Simulation summary

B2 Zr1 (space group P6/mmm), Li diffusing interstitially by PBEsol on r²SCAN geometries (remark: not checked against measurements; may not be converged with the cell's size) -> formation energy of the highest transition state for Li migration, referenced to bulk Li 6.70 eV